DFT results

HSE06 on r²SCAN geometries predicts that an In atom (with a share of the trapped electrons; neighbours O at 2.20, 2.22 and 2.24 Å; nearest metal Zn at 2.96 Å; 3.88 Å from the defect) at interstitial H (charge -1; as a hydroxyl; nearest metals Zn at 2.3 Å, Ga at 2.3 Å, In at 2.5 Å, Ga at 2.8 Å and In at 2.8 Å) in a-InGaZnO₄ model prepared by cooling at 3 K/ps (remark: such values missed their lab check, which had only other elements; a learned potential made the glass; it may ionize in a larger cell; metals trap two of the electrons, and in HSE06 such forms are almost never as stable as charge +1) has a ¹¹⁵In quadrupolar coupling constant C_Q of -294 MHz and an asymmetry parameter η of the electric field gradient tensor of 0.83.
r²SCAN+rVV10 gives 1L-GeS in the SnS-type phase (at -4% biaxial strain, in a form with the cell's two metals shifted opposite ways, on the polar form's lattice) (remark: not checked against measurements; the gap closes away from the polar form, so it's sensitive to the k-mesh) a relative energy E_rel with the polar configuration as reference of 246.97 meV per 4-atom cell.
HSE06 on r²SCAN geometries gives a Zn atom (bonded to 4 O at 1.91 to 2.00 Å) in a-In–Ga–Zn–O with cation ratio In:Ga:Zn = 4:2:3 (quenched, defect-free, sample ID 4) (remark: such values missed their lab check; a learned potential made the glass) an electric quadrupole interaction constant C_Q(⁶⁷Zn) of -18.5 MHz.
rev-vdW-DF2 with HSE06 band edges predicts that silver in an interstitial position in t-ZrO₂ (each chemical potential set to the energy per atom of the pure element) (remark: a lower state may be missing; not checked against measurements) has a defect formation energy at mid-gap of 4.78 eV and a most stable charge state with the Fermi level at midgap of 1 e.
CCSD(T)//ωB97X-D3(BJ) predicts that dissociative electron attachment to gas-phase SbF producing Sb⁻ and F (remark: not checked against measurements) has a thermochemical threshold at 0 K of 3.10 eV.
HSE06+rVV10 on r²SCAN+rVV10 geometries predicts that one Ca atom on a perfect, vacancy-free 1T-HfS₂ ML sheet (freestanding) (remark: the same calculation in r2SCAN+rVV10 missed its lab check) has a binding energy at the most stable site, relative to the free atom (positive = bound) of 3.24 eV.
rev-vdW-DF2 predicts that Hf in place of one Al atom 2.1 Å below the Al/Ni-terminated NiAl(110) surface has a vertical offset of Hf above the highest atoms of the clean substrate of -2.01 angstrom, a deviation of the hafnium atom from the regular lattice position of 0.11 angstrom, a minimum Hf–Ni interatomic distance of 2.49 angstrom, a minimum Hf–Al interatomic distance of 2.92 angstrom, a Bader net atomic charge Q(Hf) of 1.29 e and a maximum displacement of the host atoms of 0.18 angstrom.
HSE06 on r²SCAN+rVV10 geometries gives the tetragonal P42/nmc phase of ZrO₂ with Ta substituting on 12.5% of the cation sublattice, charge-balanced by vacancies on 3.12% of the cation sites (0 GPa, Zr₂₇Ta₄O₆₄ quasirandom supercell, single configuration) (remark: the same calculation in r2SCAN+rVV10 missed its lab check) an energy relative to the polar orthorhombic Pca2_1 phase of 21.1 meV per formula unit.
r²SCAN-D4//PBE0-D3(BJ) gives the gas-phase reaction Ni(acac)2 → Ni(CH3C(O)CHCO)(acac) + CH3 (acac: acetylacetonate) (remark: not checked against measurements; the program warned about an electronic state; a ground state's spin is unsure) a ΔrH(298 K) of 278.5 kJ mol⁻¹.
PBEsol ΔSCF on r²SCAN geometries predicts that oxygen-site phosphorus in β-Ga₂O₃ (charge -1, on the O site with 3 Ga at 1.84 to 1.94 Å, atom: P with 5 Ga at 2.19 to 2.72 Å and 4 O at 2.82 Å, part of the defect) (remark: such values missed their lab check, which had only other elements) has a P 2p XPS chemical shift vs. P on the Ga site (q = +2) of -7.25 eV.
DFT-r2SCAN predicts that interstitial boron at the Σ = 5 (310)[001] symmetrical tilt grain boundary in fluorite-type NiSi₂ (solute at its minimum-energy site, area per solute 0.92 nm²) has a nearest Si neighbor distance of the B solute of 2.01 angstrom, a nearest Ni neighbor distance of the B solute of 2.08 angstrom, a Bader charge of the B solute of -2.39 e and a V_Voronoi of the B solute of 10.2 Å^3.
DFT-r2SCAN predicts that La-substituted wurtzite AlN (8.33% cation-site substitution) ((0001)-oriented film at +3% biaxial strain, single Al₄₄La₄N₄₈ special quasirandom structure) (remark: not checked against measurements) has an a of 3.279 angstrom and a cell length c of 4.980 angstrom.